Simulation summary

[rMS-RPBEl] ordered Sn0.5Si0.5O2 in Cmmm: volume per atom = 10.1 A^3/atom